First-principles data

Calculations on LaRhSi$_{3}$ (I4mm) with r²SCAN yield an occupation n_3p per Si atom of 2.6 and an E$_{F}$-referenced center of mass of the occupied Si 3p partial DOS of -3.80 eV.